DFT results

compound  case  functional  remark  result
the reaction cyclo[C(CHO)CHCHCHCH]* → cyclo[C(CO)CHCHCHCH]* + H* on Pt(111)  -  RPBE//rev-vdW-DF2  not checked against measurements  energy change of the surface reaction, each species adsorbed on its own -0.63 eV
SiH2Cl2* → SiHCl2* + H* on Ni/Si-terminated NiSi(111) with 8.6 preadsorbed CO per nm²  1.16 nm² of surface per periodic cell  RPBE//rev-vdW-DF2  not checked against measurements; the surface itself rearranges; the layer rearranges into a higher form than its reference, and a lower one may exist  energy change of the surface reaction, each species adsorbed on its own 0.27 eV
step Zr(CH3)Br3* + H* -> ZrBr3* + CH4* over Al-terminated D0₂₃ ZrAl3(110)  -  RPBE//rev-vdW-DF2  this method puts whole depositions too far uphill  energy change of the surface reaction, each species adsorbed on its own -0.09 eV
reaction HfCp2Cl2* + H* → HfCpCl2* + CpH* on Hf/N-terminated HfN(100)  -  rev-vdW-DF2  this method puts whole depositions too far uphill  energy change of the surface reaction, each species adsorbed on its own -0.90 eV
SiF2N(CH3)2* → SiFN(CH3)2* + F* on Co/Si-terminated CoSi2(110)  -  optB88-vdW//rev-vdW-DF2  not checked against measurements; the surface itself rearranges  energy change of the surface reaction, each species adsorbed on its own 0.55 eV
N2H4* → NH2NH* + H* on Ru(0001) at an hfac precoverage of 1.3 nm⁻²  1.59 nm² cell, hfac: hexafluoroacetylacetonate  rev-vdW-DF2  not checked against measurements  energy change of the surface reaction, each species adsorbed on its own -0.41 eV
reaction Ti(N(CH3)2)2Cl2* + SiH3* → Ti(N(CH3)2)2Cl* + SiH3Cl* on Si/Ti-terminated Ti5Si3(0001)  -  optB88-vdW//rev-vdW-DF2  this method puts whole depositions too far uphill; the program warned about an electronic state  energy change of the surface reaction, each species adsorbed on its own 0.22 eV
the reaction Al(C2H5)2(dmap)* → Al(C2H5)(dmap)* + C2H5* on Al-terminated NiAl(100)  dmap: 1-dimethylamino-2-propoxide  r²SCAN+rVV10//rev-vdW-DF2  this method puts whole depositions too far uphill  energy change of the surface reaction, each species adsorbed on its own -0.73 eV
reaction MoBr4* + SiCl3* → MoBr3* + SiBrCl3* on hexagonal MoSi2(10-11) with Si termination  -  r²SCAN+rVV10//rev-vdW-DF2  this method puts whole depositions too far uphill; the surface itself rearranges  energy change of the surface reaction, each species adsorbed on its own 0.41 eV
the reaction N2O* → NO* + N* on Mo(110) precovered with 2.3 (EtCp) per nm²  1.75 nm² cell  rev-vdW-DF2  not checked against measurements; an adsorbed state may be short-lived; it may split as it lands  energy change of the surface reaction, each species adsorbed on its own -1.68 eV
the reaction MoH2(Cp)* → MoH2* + (Cp)* on Si-terminated Mo5Si3(110)  -  optB88-vdW//rev-vdW-DF2  this method puts whole depositions too far uphill  energy change of the surface reaction, each species adsorbed on its own 2.13 eV
amorphous silicon nitride with excess silicon and 13 at.% incorporated H (SiN:H, simulated as Si52N56H16)  reaction Si-H + HBr → Si-Br + H2 of one molecule with one Si-H bond, H bound to 1 Si is displaced from Si with 1 H and 3 N ligands, at a single representative 1.48 Å bond  r²SCAN on r²SCAN+rVV10 geometries  the same calculation in r2SCAN+rVV10 missed its lab check on reaction energies; the glass is a bond-switching model; the molecule splits at another bond first  reaction energy E_rxn (w.r.t. the isolated molecule and bare glass, by-product outgassed, negative if downhill) -0.52 eV